Calculated properties

With r²SCAN+D3(BJ)+SOC, we obtain for a F<sub>8</sub>MgY<sub>2</sub>(010) slab [C2/m, No. 12] (10.5 Å film) a calculated smallest direct gap of 7.106 eV.
Calculations on an antimony dopant on an arsenic site (Sb<sub>As</sub>) in AsSi<sub>2</sub>Sr<sub>5</sub> [Fmmm, No. 69] (1 in 4) with mBEEF yield a density of states within about 0.4 eV of the Fermi level of 0.282 states/eV per atom.
With SevenNet-0 (machine-learned potential), we obtain for the (100) surface of Sc4TiO4Se4 [C2/m] (6.6 Å film) a surface energy of 0.66 J/m2.
With DFT (LDA), we obtain for an In<sub>2</sub>LaMgPd<sub>4</sub>(11-20) slab [R-3m, No. 166] (11.3 Å film) a density of states within about 0.2 eV of the Fermi level of 0.525 states/eV per atom.